First-principles data

LaCu4In in F-43m; WC; volume: 16.4 Å³/atom